Calculated properties

Q: What does phonons alone in r2SCAN, at 300 K give for the hafnium zirconium nitride HfZr5N4 (C2/m)?
A: The r2SCAN electron mean free path at 300 K is 3.4 nm.

Task: estimate the r2SCAN0 result for the strontium calcium oxide SrCaO2 (P4/mmm).
Answer: computed minimum direct band gap 6.02 eV, ρ 4.30 g/cm^3 and E_compound − E_competing phases 55 meV/atom

Q: What does DFT-r2SCAN give for the yttrium manganese silicide YMn2Si2 (I4/mmm)?
A: The maximum atomic magnetic moment μ_max is 2.37 μ_B, the saturation magnetisation μ_0M_s is 0.00 T, the magnitude of the spin polarization at the Fermi level is 0.00 % and the energetic preference for ferromagnetism over the lowest-lying alternative ordering is -28 meV per magnetic atom.
Experimentally, it has an ordered moment of 2.4 μB (for Mn).

Task: estimate the DFT-HSE06 result for NdSCl (P21/c) (remark: 4f levels left out).
Answer: computed band gap 3.63 eV

Q: What does r2SCAN+rVV10 give for the (10-11) surface of PbGeS2 (R3m)?
A: The γ_surf is 0.38 J m⁻².

Q: What does strained cells' stresses (r2SCAN) give for Zn5In2S8 (I-4m2)?
A: The longitudinal elastic constant cl (input to AMSET) is 95 GPa.

Q: What does r2SCAN, intrinsic part, bands filled at 300 K give for zeta-Ta4C3?
A: The SHC for spin along the spin-current direction (r2SCAN) is 32 ħ/e S/cm and the intrinsic spin Hall conductivity calculated with r²SCAN is -622 ħ/e S/cm.

Task: estimate the DFT-r2SCAN result for the lutetium indium oxide LuInO3 (Ibca).
Answer: ΔEf -2.83 eV/atom

Task: estimate the DFT-r2SCAN result for Na2EuGeS4 (I-42m).
Answer: ΔEf -1.31 eV/atom

Q: What does DFT-HSE06 give for the cadmium niobium oxide Cd3Nb2O8 (Cmce)?
A: The ω_max(Γ) in HSE06 without LO-TO splitting is 865 cm^-1, the Raman scattering efficiency of the strongest peak above 50 cm⁻¹ (HSE06) is 123.4 10⁻⁹ per cm and steradian, the HSE06-calculated total Raman efficiency S_tot for shifts above 50 cm⁻¹ without LO lines is 457.4 10⁻⁹ per cm and steradian and the integrated intensity of the strongest Raman mode normalized to the total spectral area, calculated with HSE06 is 27 %.

Task: estimate the r2SCAN+rVV10 result for the thallium dysprosium chloride Tl2DyCl5 (Pnma).
Answer: G-modulus 12 GPa and Young's modulus (Y) 31 GPa

Task: estimate the DFT-r2SCAN result for the (001) surface plane of copper mercury gallium sulfide CuHg2GaS4 (Cm).
Answer: γ_surf 0.29 J m⁻²

Q: What does DFT-r2SCAN give for Zr6N5 (C2/m)?
A: The G-modulus is 122 GPa and the Young's modulus (Y) is 311 GPa.

Q: What does Meep, on r2SCAN give for B2 TiCo (Pm-3m)?
A: The dense-line contrast of the mask is 92.5 % and the mask's best-focus shift between two pitches is 15.7 nm.

Task: estimate the DFT-HSE06 result for the barium strontium oxide BaSr3O4 (Cmmm).
Answer: computed band gap 4.16 eV

Task: estimate the DFT-r2SCAN result for Zr2CN (R-3m).
Answer: volume per atom 12.6 Å^3/atom

Q: What does DFT-r2SCAN give for BeZnSi2P4 (I-4)?
A: The inverse absorption coefficient α⁻¹ at 30.4 nm from time-dependent density functional theory is 117.9 nm, the inverse absorption coefficient α⁻¹ at 58.4 nm from time-dependent density functional theory is 32.4 nm, the reflectance at a wavelength of 30.4 nm from time-dependent density functional theory is 0.20 % and the reflectance at a wavelength of 58.4 nm from time-dependent density functional theory is 9 %.

Q: What does DFT-HSE06 give for zinc-blende CdS (F-43m)?
A: The computed minimum direct band gap is 2.14 eV.
As measured, it has a band gap of 2.4 eV (zincblende, 300 K, direct).

Q: What does G₀W₀@r2SCAN (with r2SCAN's spin-orbit coupling added) give for the mercury thallium oxide HgTl2O (R3m)?
A: The computed min. direct gap (G0W0, incl. SOC) is 1.20 eV and the computed difference between the direct and fundamental band gaps (G0W0+SOC) is 0.10 eV.

Task: estimate the r2SCAN+rVV10 result for the (101) surface plane of thallium mercury telluride Tl5Hg2Te5 (C2/m).
Answer: γ_surf 0.29 J m⁻²

Task: estimate the DFT-r2SCAN result for ZnWN2 (P63/mmc).
Answer: G-modulus 126 GPa and Young's modulus (Y) 330 GPa

Q: What does DFT-r2SCAN give for Zr2Be2Tl intermetallic (P4/mbm)?
A: The computed band gap is 0.00 eV.

Q: What does strained cells' stresses (r2SCAN) give for the zinc indium aluminum oxide Zn3InAlO6 (R3m)?
A: The longitudinal elastic constant cl (input to AMSET) is 246 GPa.

Q: What does DFT-r2SCAN give for the (11-23) surface plane of NiAs-type TiSb?
A: The γ_surf is 1.17 J m⁻².